Calculated properties

The band of the O-H stretch of weakly hydrogen-bonded OH bonded to Mo and Si (one mode per cell) at the reacting site after the step O-MoOCl3* + H → O-MoOCl2* + HCl (earlier: MoOCl4 binds at O-H and loses Cl as HCl) on α-cristobalite SiO2(101) with a single-silanol density of 4.9 nm⁻² (1.6 nm² cell) was studied in rev-vdW-DF2 (remark: the product may have lower forms), where its average length of the stretching bonds equals 0.986 Å.